cubic Mg3Ni2Sn in Fd-3m, No. 227; DFT-HSE06; calculated bandgap 0.00 eV
tetragonal (NH4)8TcO4(IO4)7 in P-4, No. 81; HSE06+D3; formation energy from the elements -0.46 eV atom⁻¹
trigonal Cs2CuSc3Se6 in P321, No. 150; DFT-HSE06; calculated smallest valence-to-conduction band separation at the same k-point 2.62 eV
trigonal LuZrBe2Si2 in P-3m1, No. 164; DFT-r2SCAN; magnetic moment 0.00 μ_B/atom